First-principles data

tetragonal Ti-Zn-Ga compound TiZnGa$_2$ [P4/mmm], Mg$_\text{Zn}$, 1 out of 8 by MACE-MPA-0 (machine-learned potential) → substitutional energy 0.32 eV
Pb-Sn compound Pb$_3$Sn, (0001) thin film, thickness ≈ 11 Å, Ge substituted for the outermost Pb by DFT (PBEsol) → average distance from each atom to its closest neighbor 2.959 angstrom, out-of-plane distance between the outermost atoms 8.041 angstrom, minimum distance d$_{min}$ from a substitution site to any atom in the rest of the slab 2.913 angstrom
trigonal Ru-Cu-Al compound RuCu$_2$Al$_6$ [P$\bar{3}$m1], Mn$_\text{Cu}$, 1 out of 8 by DFT (PBEsol) → substitutional energy 1.04 eV
CdHgZn3S5 [R3m], (11-20) surface, 7.8 Å film by DFT (PBE) → electron affinity χ 3.86 eV
orthorhombic ordered InP$_{0.5}$As$_{0.5}$ [Pmn2$_1$], (100) face, 8.6 Å thick by r2SCAN+D3(BJ) → electron affinity χ 4.00 eV
CdI2-type anhydrous magnesium chloride, neutral Cl$_\text{i}$, (0001)-oriented, in-plane biaxial strain of +1%, supercell size 72 atoms by vdW-DF-cx → total spin magnetic moment of the cell 1 Bohr magnetons, maximum site-projected spin moment 0.434 Bohr magnetons
trigonal magnesium cadmium zinc oxide MgCdZnO$_3$ [P3m1], neutral V$_\text{Cd}$, 24-atom supercell by BLYP → total spin magnetic moment of the cell 2 Bohr magnetons, maximum site-projected spin moment 0.241 Bohr magnetons
Mn-Ni compound MnNi$_2$, (110) thin film, thickness ≈ 8 Å, Li substituted for the outermost Ni by DFT (PBE) → vacuum work function 3.47 eV
alpha-cadmium(II) sulfate, In$_\text{Cd}$, 1 out of 4 by PBE+D3(BJ) (remark: doubtful) → total spin magnetic moment of the cell 0.330 Bohr magnetons, maximum site-projected spin moment 0.258 Bohr magnetons
orthorhombic calcium magnesium cadmium oxide Ca$_3$MgCdO$_5$ [Imm2] by DFT (PBEsol) → density 4.413 g cm⁻³, average distance from each atom to its closest neighbor 2.284 angstrom, lattice constant a 3.283 angstrom, b 4.686 angstrom, unit-cell edge length c 16.48 angstrom, average nearest-neighbor distance around Mg (CN = 6) 2.252 angstrom
antifluorite dimagnesium germanide, (111) face, 11.0 Å thick by DFT (PBEsol) → electron affinity χ 2.87 eV
monoclinic ordered Zn$_{0.4}$Cd$_{0.6}$S$_{0.6}$Se$_{0.4}$ [Cm] by DFT (PBE) → formation enthalpy -0.68 eV/atom
tetragonal ordered InP$_{0.4}$As$_{0.4}$Sb$_{0.2}$ [I$\bar{4}$m2] by DFT (LDA) → lattice constant a 4.275 angstrom, unit-cell edge length c 30.14 angstrom, density 5.473 g cm⁻³, average distance from each atom to its closest neighbor 2.593 angstrom, separation of the closest pair of atoms 2.558 angstrom
monoclinic ordered Sn$_{0.9}$Si$_{0.1}$ [Cm] by DFT (LDA) → D(E) averaged from about 0.4 eV below to about 0.4 eV above E$_F$ 0.091 states/eV per atom
monoclinic ordered Ge$_{0.125}$Si$_{0.875}$ [C2/m] by PET-OMat-S (machine-learned potential) → average volume per atom 20.8 Å3/atom
HfIrSi2 [Pmn21], (100) surface, 4.0 Å film by revPBE (remark: doubtful: it includes the strain energy of another functional's geometry) → surface energy σ 1.42 J/m²
zinc aluminate spinel, neutral V$_\text{O}$, 28-atom supercell by DFT (PBEsol) → calculated width of the largest electronic gap close to E$_F$ 2.715 eV, calculated occupied-unoccupied gap 2.715 eV
columbium, (110) face, 14.0 Å thick by DFT (PBE) → average distance from each atom to its closest neighbor 2.806 angstrom, extent of the slab's atomic coordinates along the surface normal 11.49 angstrom, separation of the closest pair of atoms 2.785 angstrom
monoclinic S1 Se3 Sn1 V1 [Cm], free-standing 2D crystal, 1-layer slab by DFT (PBE) → D(E) averaged from about 0.2 eV below to about 0.2 eV above E$_F$ 0.457 states/eV per atom, spin polarization around the Fermi energy 55.88 %, maximum site-projected spin moment 0.914 Bohr magnetons
hexagonal lead tin antimonide PbSnSb$_2$ [P$\bar{6}$m2], (11$\bar{2}$0) face, 10.3 Å thick by DFT (PBE) → surface energy σ 0.29 J/m²
TiPtSi2 [Pmn21], (100) surface, 4.0 Å film by RPBE (remark: doubtful: it includes the strain energy of another functional's geometry) → surface energy σ 1.02 J/m²
rhombohedral As1 Au6 P1 S6 [R3] by DFT (PBEsol) → average volume per atom 20.5 Å3/atom
hexagonal Hf-Fe-Ga compound Hf$_6$FeGa$_2$ [P$\bar{6}$2m] by DFT (r2SCAN) → D(E) averaged from about 0.4 eV below to about 0.4 eV above E$_F$ 0.912 states/eV per atom
monoclinic Ti-Co-Cu compound Ti$_2$CoCu [P2$_1$/m] by EAM (force field) → lowest zone-centre optic mode frequency (negative when imaginary) 97.51 1/cm
orthorhombic ordered Sn$_{0.25}$Si$_{0.25}$Ge$_{0.5}$ [Fmm2], (010) face, H-terminated 9.9 Å slab by DFT (PBEsol) → ionization energy 4.46 eV
rock salt caesium chloride [Fm$\bar{3}$m], Te$_\text{Cl}$, 1 out of 16 by DFT (LDA) → total spin magnetic moment of the cell 1 Bohr magnetons, maximum site-projected spin moment 0.949 Bohr magnetons
Pd2Au [Cmcm], (001) surface, 9.9 Å film by revPBE (remark: doubtful: it includes the strain energy of another functional's geometry) → surface energy σ 1.21 J/m²
ferroelectric orthorhombic zirconium oxide, (010) face, 5.1 Å thick by DFT (PBEsol) → calculated E$_g$ 3.34 eV [experiment: bulk ZrO2 (phase not stated): band gap 5.8 eV (indirect)]
cubic thallium arsenide TlAs [F$\bar{4}$3m], (110) face, 13.5 Å thick by DFT (PBE) → average distance from each atom to its closest neighbor 2.723 angstrom, extent of the slab's atomic coordinates along the surface normal 11.76 angstrom, separation of the closest pair of atoms 2.711 angstrom
Br1 N1 Sn2, free-standing 2D crystal by HSEsol → ionization energy 5.80 eV
Ni2SeTe [P4mm], sheet, 1 layer by PBE+D3(BJ) → calculated E$_g$ 0.00 eV
3R-niobium(IV) selenide [R3m], free-standing 2D crystal, 2 layers thick by PBE+D3(BJ) → D(E) averaged from about 0.2 eV below to about 0.2 eV above E$_F$ 0.872 states/eV per atom